Calculated properties

Task: estimate the r²SCAN on HSE06 geometries result for the O_N-Mg_Al complex in AlN (aluminum nitride) (charge +1, spin 1/2, about Cs symmetry, nucleus: O with 3 Al at 1.89 to 1.93 Å and 1 Mg at 2.02 Å, part of the defect, 3.36 Å from the atom with the most spin) (remark: in a test radical the isotropic part was over 25% off the all-electron value).
Answer: a_iso(¹⁷O) 0.89 MHz and electron–nuclear dipolar coupling constant T for ¹⁷O (A∥ = A_iso + 2T) -0.51 MHz

Q: What does B2GP-PLYP-D3(BJ)//ωB97X-D3(BJ) give for the gas-phase ion-pair formation e⁻ + Mo(CO)(NH3) → Mo(NH3)⁻ (as loosely held pieces) + CO⁺ + e⁻ (remark: not checked against measurements)?
A: The reaction threshold energy from thermochemistry at 0 K is 14.86 eV.

Q: What does RPBE give for B diffusion along the Σ17 (530)[001] symmetric tilt grain boundary in bcc Mo (remark: the same calculation in r2SCAN missed its lab check)?
A: The excess energy of B on a substitutional site over the most favorable B configuration there is 1.56 eV and the interstitial boron energy relative to the most stable boron state there is 0.00 eV.

Q: What does HSE06 give for the Mg_Ga-Ca_Ga complex in GaN (gallium nitride) (charge state -1, total spin 1/2, point group approx. Cs)?
A: The total calcium spin population is 0.05 electrons, the total gallium spin population is -0.01 electrons, the total magnesium spin population is 0.00 electrons and the total nitrogen spin population is 0.97 electrons.

Q: What does r²SCAN+rVV10 give for a surface Co atom (bonded to 9 Co, and to 2 N of the adsorbate; level with the adsorbate-free surface's top heavy atom) beside intact adsorbed N2O on pristine Co(0001) (adsorbed at an areal density of 1.19/nm²) (remark: at best metastable, as a reacted form is lower)?
A: The Co-Co bond length (min) is 2.39 Å, the d_max(Co–Co) is 2.64 Å, the shortest Co–N_ads bond distance is 2.00 Å and the distance from Co to its farthest bonded N neighbour in the adsorbate is 2.09 Å.

Task: estimate the r²SCAN ΔSCF on r²SCAN+rVV10 geometries result for a surface O atom (bonded to 3 Zn, and to Zn of the adsorbate; level with the adsorbate-free surface's top heavy atom) beside the adsorbed product of the step O-ZnEt* + N2O → O-Zn(OEt)* + N2 (earlier: ZnEt2 binds at O-H and loses Et as C2H6) on hydroxylated wz-ZnO(0001) (5.6 μ-OH nm⁻²) (adsorbed at an areal density of 0.92/nm²) (remark: its lab check passed, but had no case like this; the slab has an unscreened polarization field; the product may have lower forms).
Answer: final-state term of ΔEB(O 1s) relative to the substrate peak -0.10 eV

Task: estimate the rev-vdW-DF2 result for an adsorbed V monomer on TiN(111) precovered with one monolayer of O in the positions of the next N atoms (remark: the same calculation in r2SCAN+rVV10 missed its lab check on metal adatoms; functionals disagree on its spin; an idealized termination).
Answer: ΔE_ads from the free atom (negative = exothermic) -4.651 eV

Task: estimate the rev-vdW-DF2 result for Cl_S (inner site) in free-standing monolayer TiS3 (remark: depends on the cell's size; a carrier spreads over the cell; a lower bound, as the guest's own compounds aren't counted; not checked against measurements).
Answer: energy of formation when neutral, titanium-rich, taking chlorine from Cl2 gas -1.95 eV and energy of formation when neutral, sulfur-rich, taking chlorine from Cl2 gas -0.56 eV

Q: What does HSE06 ΔSCF on r²SCAN+rVV10 geometries give for a Cl atom (in AlCl2; bonded to Al, and to Ga of the surface) of reacted AlCl3 (split into AlCl2 (on Ga and O) and Cl (on Ga)) on clean β-Ga2O3(010) surface (adsorbed at an areal density of 0.73/nm²) (remark: its lab check passed, but had no case like this; the surface is metastable, as it has a lower form; other products may be lower)?
A: The EB(Cl 2p3/2) (adsorbate-free surface E_vac = 0, calibrated to one experimental line) is 205.98 eV.

Task: estimate the rev-vdW-DF2 result for adsorbed BH3 on Pt(111) (remark: this method missed its lab check).
Answer: adsorption energy ΔE_ads (exothermic negative) -2.38 eV

Q: What does ωB97M-V/SMD//B3LYP-D4 give for HF-mediated Si–N bond cleavage in the SiF3-N(SiH3)2 cluster model of SiN_x in water (microsolvated with 1 extra H2O, 1 mol·L⁻¹ etchant, associative (via adduct)) (remark: this method missed its lab check; ωB97M-V's Si-N barriers are far below those from measured etch rates)?
A: The ΔG‡ at 25 °C (maximum rise in G from the reactants or any prior minimum) is 59.8 kJ/mol, the log10 k (Eyring, per bond, k in s⁻¹, 25 °C, 1 M etchant) is 2.3 and the log10 of the bimolecular Eyring rate constant per bond (L mol⁻¹ s⁻¹, 25 °C, dilute limit) is 2.3.

Task: estimate the r²SCAN-D4/SMD//B3LYP-D4 result for the aqueous cleavage of the Si-O bond of Si(CH=CH2)(CH3)2-OSiH3 (a cluster model of a silylated oxide or low-k film) by HF2⁻ (with 3 extra explicit water molecules and 1 M etchant, via a direct route with no adduct, other than the lowest route identified) (remark: this method missed its lab check).
Answer: ΔG‡ at 25 °C (maximum rise in G from the reactants or any prior minimum) 82.7 kJ/mol

Task: estimate the HSE06 ΔSCF on r²SCAN+rVV10 geometries result for a C atom (bonded to 3 H and N; one of 6 alike) of intact adsorbed HfCp(NMe2)3 on non-crystalline HfO2 carrying 6.7 OH per nm² of surface (adsorbed at an areal density of 0.84/nm²) (remark: not checked against measurements; one small patch, and a learned potential made the glass; at best metastable, as a reacted form is lower; a bond of the surface opens).
Answer: C 1s core-level shift (CLS) from the C site with 3 H and one N as bonded neighbors in gas-phase Hf(C5H5)(NMe2)3 -0.53 eV

Q: What does RPBE ΔSCF on r²SCAN+rVV10 geometries give for an F atom (bonded to 3 Pd of the surface) of reacted NF3 (split into F2N (on Pd) and F (on Pd)) on bare Pd(111) (coverage 0.95 per nm²) (remark: not checked against measurements; other products may be lower)?
A: The F 1s binding energy shift relative to F bonded to N in gas-phase NF3 (work function of the adsorbate-free surface added) is -7.46 eV.

Task: estimate the DD-r²SCAN result for As on O's site in alpha-Al2O3 (space group R-3c) (net spin 0 μB at charge +3 and 1 μB at charge +2, in a metastable form at charge +2) (remark: it has rearranged away from the named sites; one charge is never the lowest (negative U)).
Answer: generalized coordinate change ΔQ, charge states +3/+2 3.55 amu^½ Å and ΔR_max between charge states +3 and +2 0.33 Å

Q: What does r²SCAN+rVV10 give for the reaction (O)2Si(OEt)2* + H2O → (O)2Si(OH)(OEt)* + EtOH (co-reactant's ligand exchange; following O-H* + Si(OEt)4 → O-Si(OEt)3* + EtOH and then O-H* + O-Si(OEt)3* → (O)2Si(OEt)2* + EtOH; the grafted Si is bonded to two O of the surface) on amorphous SiO2 with 4.1 OH per nm² (1.45 nm² cell) (remark: one patch of a glass that a learned potential made)?
A: The final length of the Si-O bond formed in the reaction is 1.60 Å and the final length of the H-O bond formed in the reaction is 0.96 Å.